First-principles data

r2SCAN-L run on TiCo2Ni [#123] finished: density of states within about 0.2 eV of the Fermi energy = 0.743 states/eV per atom, mean magnitude of the group velocity on the Fermi surface = 2.630 10⁵ m/s, spin polarisation near the Fermi level = -81.55 %, maximum local spin moment = 1.100 μB
LDA run on CeCuOS [P4/nmm] finished: density of states within about 0.2 eV of the Fermi energy = 1.794 states/eV per atom, spin polarisation near the Fermi level = 92.49 %, maximum local spin moment = 0.839 μB
HSE06 run on Hf2Nb2CN2 [Imm2] finished: density of states within about 0.2 eV of the Fermi energy = 0.246 states/eV per atom, Hill-averaged shear modulus G_H = 149.4 GPa, Young's modulus (Voigt–Reuss–Hill average) = 375.0 GPa, Poisson's ratio (Hill) = 0.255, polycrystalline longitudinal sound velocity = 6.472 km/s, transverse sound velocity v_t of the polycrystalline aggregate = 3.709 km/s
PBEsol run on TaV2C2 [Immm] finished: density of states within about 0.2 eV of the Fermi energy = 0.479 states/eV per atom, Hill-averaged shear modulus G_H = 137.2 GPa, Young's modulus (Voigt–Reuss–Hill average) = 346.6 GPa, Poisson's ratio (Hill) = 0.264, polycrystalline longitudinal sound velocity = 6.841 km/s, transverse sound velocity v_t of the polycrystalline aggregate = 3.876 km/s
LDA (VWN) run on Mo3N2 [#166] finished: density of states within about 0.2 eV of the Fermi energy = 0.566 states/eV per atom
LDA run on Y3CoAl3Si2 [#189] finished: density of states within about 0.2 eV of the Fermi energy = 0.288 states/eV per atom
r2SCAN+D3(BJ) run on Ta2CO [#156] finished: density of states within about 0.2 eV of the Fermi energy = 0.139 states/eV per atom, unscreened plasma energy averaged over polarisation directions = 2.294 eV, bare in-plane plasma frequency ω_p,ab = 2.605 eV, c-axis Drude plasma frequency = 1.489 eV, directionally averaged resistivity–mean free path product = 49.14 10⁻¹⁶ Ω m², product of resistivity and electron mean free path in the ab plane = 38.84 10⁻¹⁶ Ω m²
HSE12s run on Ti4GaSn [#187] finished: density of states within about 0.2 eV of the Fermi energy = 0.537 states/eV per atom, Hill-averaged shear modulus G_H = 75.55 GPa, Young's modulus (Voigt–Reuss–Hill average) = 190.7 GPa, elastic stiffness c11 = 244.4 GPa, elastic stiffness c12 = 122.3 GPa, elastic stiffness c13 = 48.20 GPa
PBEsol run on epsilon-TaN [#189], -1.6% biaxial strain in the (0001) plane finished: density of states within about 0.2 eV of the Fermi energy = 0.095 states/eV per atom, strain-induced change in total energy = 13.06 meV/atom, mean in-plane stress σ_∥ (positive = tensile) = -11.86 GPa
r2SCAN run on WRu3 [#221] finished: density of states within about 0.2 eV of the Fermi energy = 0.850 states/eV per atom, mean magnitude of the group velocity on the Fermi surface = 5.121 10⁵ m/s, unscreened plasma energy averaged over polarisation directions = 7.639 eV, directionally averaged resistivity–mean free path product = 5.617 10⁻¹⁶ Ω m², ΔE relative to P63/mmc = 40.02 meV/atom
LDA run on Mo2NiSi2 [#127] finished: density of states within about 0.2 eV of the Fermi energy = 0.609 states/eV per atom
TM run on Hf2TaMo3 [#99] finished: density of states within about 0.2 eV of the Fermi energy = 1.016 states/eV per atom
HSE06 run on NaBaNb2O6 [#123] finished: density of states within about 0.2 eV of the Fermi energy = 0.156 states/eV per atom
r2SCAN+D3(BJ) run on CaLaAuCu [F-43m] finished: density of states within about 0.2 eV of the Fermi energy = 0.676 states/eV per atom, mean magnitude of the group velocity on the Fermi surface = 4.850 10⁵ m/s
HSE06+D3(BJ) run on HfPbSe3Te [#156], +1.6% biaxial strain in the (0001) plane finished: density of states within about 0.2 eV of the Fermi energy = 0.091 states/eV per atom, strain-induced change in total energy = 4.657 meV/atom, mean in-plane stress σ_∥ (positive = tensile) = 1.681 GPa
r2SCAN+rVV10 run on Ni5SiP [#123] finished: density of states within about 0.2 eV of the Fermi energy = 0.544 states/eV per atom